Formula & Space group & Case & Theory & Remark & Formation energy [eV] \\
\hline
Mg₄CdS₅ & #8 & neutral vacancy on the sulfur sublattice (site 3 of 5), 30-atom supercell, referenced to the pure elements & DFT (PBE) & - & 4.3 \\
MgScB4 & Pmmm & neutral Mg vacancy, 24-atom cell, from the pure elements & DFT (PBE) & doubtful: it includes the strain energy of another functional's geometry & 2.4 \\
WMoSi₄ & #65 & neutral vacancy on the silicon sublattice (next to 3 Mo, 5 Si and 2 W), 36-atom supercell, referenced to the pure elements & PET-OMat-S (machine-learned potential) & - & 2.1 \\
Na₂ZnBr₄ & #62 & neutral vacancy on the sodium sublattice (site 2 of 2), 28-atom supercell, referenced to the pure elements & PBEsol+D3 & doubtful: it includes the strain energy of another functional's geometry & 4.7 \\
NbMoCN & #156 & neutral vacancy on the molybdenum sublattice, 36-atom supercell, referenced to the pure elements & PET-MAD-S 1.6 (machine-learned potential) & - & 1.6 \\
NaAlTe₂ & #38 & neutral aluminum on the tellurium site (4-fold site), 36-atom supercell, referenced to the pure elements & r²SCAN+D3(BJ) & doubtful: it includes the strain energy of another functional's geometry & 2.8 \\
tantalum pentoxide & #65 & neutral vacancy on the oxygen sublattice (site 1 of 3), tantalum-rich, 28 atoms/cell & MACE-MPA-0 (machine-learned potential) & - & 0.9 \\
Ga₃AlO₆ & #8 & neutral aluminum on the gallium site (site 1 of 3), 30-atom supercell, referenced to the pure elements & DFT-LDA & doubtful: it includes the strain energy of another functional's geometry & -2.8 \\
ferroelectric lithium niobate & - & neutral vacancy on the lithium sublattice, 40-atom supercell, referenced to the pure elements & DFT (PBEsol) & doubtful: it includes the strain energy of another functional's geometry & 5.1 \\
manganese phosphide & #62 & neutral phosphorus on the manganese site, phosphorus-rich, 32 atoms/cell & PET-OMat-S (machine-learned potential) & - & 1.7 \\
Cu & Fm-3m & neutral O interstitial, 27-atom cell, from the pure elements & DFT (PBEsol) & - & 0.4 \\
CSi₇ & #1 & neutral carbon on the silicon site (site 7 of 7), biaxially strained by -0.75% in the ordered crystal's own (001) plane, supercell of 32 atoms, carbon-rich & DFT (PBEsol) & - & 1.6 \\
alpha-silicon nitride & - & neutral vacancy on the silicon sublattice (site 2 of 2), silicon-rich, 28 atoms/cell & DFT (PBE) & - & 11.3 \\
TaMoSe₄ & #187 & neutral vacancy on the selenium sublattice (next to 3 Ta), 24-atom supercell, referenced to the pure elements & SCAN & doubtful: it includes the strain energy of another functional's geometry & 2.8 \\
W₂Mo₃S₃Se₇ & #8 & neutral vacancy on the tungsten sublattice (next to 3 S and 3 Se), 30-atom supercell, referenced to the pure elements & DFT (PBEsol) & doubtful: it includes the strain energy of another functional's geometry & 5.7 \\
GeSi5 & P-3m1 & neutral Cu interstitial, 48-atom cell, Ge-rich & PBE+D2 & doubtful: it includes the strain energy of another functional's geometry & 1.7 \\
AlInGaPSb₂ & #4 & neutral vacancy on the phosphorus sublattice, 24-atom supercell, referenced to the pure elements & DFT (PBEsol) & - & 2.6 \\
rutile TiO2 & P42/mnm & neutral H interstitial, 24-atom cell, Ti-rich & DFT-LDA & doubtful: it includes the strain energy of another functional's geometry & -0.2 \\
NbW₂ & #139 & neutral vacancy on the tungsten sublattice, tungsten-rich, 27 atoms/cell & vdW-DF2 & doubtful: it includes the strain energy of another functional's geometry & 2.9 \\
lanthanum yttrium oxide & #1 & neutral vacancy on the oxygen sublattice (site 7 of 9), 30-atom supercell, referenced to the pure elements & DFT (PBEsol) & doubtful: it includes the strain energy of another functional's geometry & 6.8 \\
Hf₂SSe₂Te & #6 & neutral vacancy on the selenium sublattice (site 1 of 2), 24-atom supercell, referenced to the pure elements & rev-vdW-DF2 & doubtful: it includes the strain energy of another functional's geometry & 3.5 \\
rock-salt SrO & Fm-3m & neutral Sr vacancy, 32-atom cell, Sr-rich & PET-OMat-S (machine-learned potential) & - & 7.3 \\
MgZn2Se3 & P3m1 & neutral Mg interstitial, 24-atom cell, from the pure elements & DFT (PBEsol) & - & 1.6 \\
IrSi2 & Fm-3m & neutral N interstitial, 48-atom cell, Si-rich & optB88-vdW & doubtful: it includes the strain energy of another functional's geometry & 0.8 \\